First-principles data

CaY4As4 (I4/mmm) was studied in r2SCAN, where its density ρ equals 4.72 g/cm³, its energy above the convex hull of competing phases equals 31 meV atom⁻¹, its crystal binding energy relative to isolated atoms equals 4.92 eV per atom and its total DOS at the Fermi energy equals 0.37 per eV per atom.

Within r2SCAN, K4Nb3SbO12 (R-3m) (spin-restricted) is found to have a volume of 12.7 Å^3/atom.

Within r2SCAN with spin-orbit coupling, BaMgSn (P4/nmm) is found to have a signed inversion gap at the r2SCAN level (positive if normal, negative if inverted) of -0.08 eV.

Within isotropic Eliashberg theory in PBEsol, Ba5Tl2In3Sn (P-6m2) is found to have a T_c (isotropic Migdal–Eliashberg) of 0.4 K.

K2SiP2 (Ibam) was studied in r2SCAN, where its high-frequency dielectric constant equals 5.04.

Within r2SCAN, ZrRu3C (Pm-3m) is found to have a line resistivity at 8 nm linewidth and 300 K (square cross-section, r2SCAN) of 36.9 μΩ-cm.

Within r2SCAN+rVV10, TiSnO3 (R3m) is found to have a density ρ of 5.72 g/cm³, an energy above the convex hull of competing phases of 99 meV atom⁻¹ and a crystal binding energy relative to isolated atoms of 5.88 eV per atom.

Within r2SCAN, AcH3 (actinium trihydride) (P63/m) is found to have a density ρ of 5.25 g/cm³ and a crystal binding energy relative to isolated atoms of 3.20 eV per atom.

Within r2SCAN, Cu3Ga5As2Se6 (P-42m) is found to have a m_e* of 0.08 m_0.

Within r2SCAN+rVV10, LaBr (lanthanum monobromide) (P63/mmc) is found to have a volume of 28.0 Å^3/atom.

Within HSE06, fergusonite LuNbO4 (C2/c) is found to have a static k value of 19.9. When it is measured, the static permittivity is 17.4 (ceramic, microwave frequency (GHz)).

Within r2SCAN+rVV10, cubic cesium silver indium chloride is found to have a formation energy of -1.75 eV per atom.